Calculated properties

Task: estimate the r2SCAN meta-GGA result for Li2Rh2P [P4/mbm].
Answer: Fermi-level DOS projected onto Rh 4d orbitals (per eV per Rh atom) 0.40 and Fermi-level DOS projected onto P 3p orbitals (per eV per P atom) 0.29

Task: estimate the r2SCAN meta-GGA result for Ba1 Co1 Ga3 [Pm-3m].
Answer: G 48.3 GPa, Young's modulus (Y) 118 GPa, Poisson's ratio 0.22, ρ 6.56 g cm⁻³, bulk modulus B 70.2 GPa and elastic anisotropy index Aᵁ 0.75